1. calcium chloride in Pbcn, No. 60, bismuth incorporated on the calcium sublattice (BiCa), 1 in 8: r2SCAN+D3(BJ)-ATM net μ$_{spin}$ per cell 1 μB, maximum atom-resolved spin moment 0.431 μB
2. Ba$_{3}$NiO$_{4}$ in R-3c, No. 167, chromium incorporated on the nickel sublattice (CrNi), 1 in 4: r2SCAN+rVV10 net μ$_{spin}$ per cell 8 μB, maximum atom-resolved spin moment 1.666 μB
3. LiNbO3-type MgTiO3 in R3c, Au substituting for Ti, 1 in 8: PBEsol+SOC net μ$_{spin}$ per cell 0.981 μB, maximum atom-resolved spin moment 0.348 μB, magnitude of the largest atomic orbital magnetic moment 0.103 μB
4. KCdFCl2 in P21/m, neutral K vacancy, 30-atom cell: PBEsol+D3(BJ) net μ$_{spin}$ per cell 1 μB, maximum atom-resolved spin moment 0.162 μB
5. SnGe$_{2}$Si$_{5}$ in P-42m, No. 111, bismuth incorporated on the tin sublattice (BiSn), 1 in 4: AM05 (remark: doubtful) net μ$_{spin}$ per cell 0.406 μB, maximum atom-resolved spin moment 0.007 μB
6. MgCu$_{2}$P$_{2}$O$_{8}$ in P1, No. 1, arsenic incorporated on the phosphorus sublattice (AsP) (site 2 of 2), 1 in 8: r²SCAN net μ$_{spin}$ per cell 0.000 μB, maximum atom-resolved spin moment 0.722 μB
7. potassium uranate in I4/mmm, No. 139, neutral vacancy on the oxygen sublattice (VO) (2-fold site), 35-atom cell: PBEsol net μ$_{spin}$ per cell 2 μB, maximum atom-resolved spin moment 0.654 μB
8. delafossite YCuO$_{2}$ in R-3m, No. 166, cobalt incorporated on the copper sublattice (CoCu), 1 in 7: PBEsol+SOC net μ$_{spin}$ per cell 1.996 μB, maximum atom-resolved spin moment 1.909 μB, magnitude of the largest atomic orbital magnetic moment 0.158 μB
9. Ba$_{2}$TiSnO$_{6}$ in Fm-3m, No. 225, vanadium incorporated on the tin sublattice, 1 in 4: MGGAC net μ$_{spin}$ per cell 1.001 μB, maximum atom-resolved spin moment 0.949 μB
10. Co$_{2}$GeSi in R3, No. 146, copper incorporated on the germanium sublattice (CuGe) (site 2 of 2), 1 in 8: r²SCAN (remark: doubtful: the moment doesn't fit the electron count, so bands are partly filled on this k-mesh) net μ$_{spin}$ per cell 4.875 μB, maximum atom-resolved spin moment 0.823 μB
11. germanium(IV) sulfide in I-42d, No. 122, aluminum incorporated on the germanium sublattice (AlGe), 25% Al: PBEsol net μ$_{spin}$ per cell 0.952 μB, maximum atom-resolved spin moment 0.089 μB
12. Zn$_{2}$CrAl$_{3}$O$_{8}$ in R-3m, No. 166, neutral aluminum antisite on the zinc site (AlZn), 28-atom cell: r²SCAN net μ$_{spin}$ per cell 6.969 μB, maximum atom-resolved spin moment 3.046 μB
13. Cd$_{3}$S$_{2}$Se in R3, No. 146, antimony incorporated on the selenium sublattice (SbSe) (site 2 of 2), 1 in 4: r²SCAN net μ$_{spin}$ per cell 1 μB, maximum atom-resolved spin moment 0.252 μB
14. beta-cristobalite SiO2 in I-42d, Ir substituting for Si, 12.5% Ir: PBEsol net μ$_{spin}$ per cell 1 μB, maximum atom-resolved spin moment 0.453 μB
15. KNiAu$_{3}$C$_{6}$N$_{6}$ in P312, No. 149, germanium incorporated on the carbon sublattice (GeC), 1 in 12: PBEsol net μ$_{spin}$ per cell 4 μB, maximum atom-resolved spin moment 1.557 μB
16. Rh$_{7}$Pt in Fm-3m, No. 225, cobalt incorporated on the platinum sublattice (CoPt), 1 in 4: PBEsol (remark: doubtful) net μ$_{spin}$ per cell 1.66 μB
17. germanium oxide in Ama2, No. 40, phosphorus incorporated on the oxygen sublattice (PO) (site 2 of 3), 1 in 24: r²SCAN net μ$_{spin}$ per cell 1 μB, maximum atom-resolved spin moment 0.491 μB
18. Ta3Nb2V2N7 in P3m1, Bi substituting for Ta (site 3 of 3), 16.7% Bi: PBEsol (remark: doubtful) net μ$_{spin}$ per cell 0.162 μB, maximum atom-resolved spin moment 0.026 μB
19. CoGeTe in Pbca, neutral Te-on-Co antisite, 24-atom cell: r2SCAN+rVV10 (remark: doubtful: the moment doesn't fit the electron count, so bands are partly filled on this k-mesh) net μ$_{spin}$ per cell 0.720 μB, maximum atom-resolved spin moment 0.264 μB
20. molybdenum oxytrichloride in P2$_{1}$/c, No. 14, neutral vacancy on the chlorine sublattice (VCl) (site 2 of 3), 40-atom cell: LDA net μ$_{spin}$ per cell 7 μB, maximum atom-resolved spin moment 0.785 μB
21. CaSeO4 in I41/a, neutral Ca vacancy, 24-atom cell: rev-vdW-DF2 net μ$_{spin}$ per cell 2 μB, maximum atom-resolved spin moment 0.257 μB
22. GaAl$_{4}$N$_{5}$ in I4/m, No. 87, lead incorporated on the gallium sublattice (PbGa), 1 in 4: mTASK net μ$_{spin}$ per cell 1 μB, maximum atom-resolved spin moment 0.300 μB
23. RuPd$_{7}$ in Fm-3m, No. 225, manganese incorporated on the ruthenium sublattice (MnRu), 1 in 4: HISS (remark: doubtful) net μ$_{spin}$ per cell 15.34 μB
24. Ga4Al3P3As4 in Cm, Hg substituting for Al (next to 2 As and 2 P), 1 in 6: LDA (remark: doubtful) net μ$_{spin}$ per cell 0.164 μB, maximum atom-resolved spin moment 0.012 μB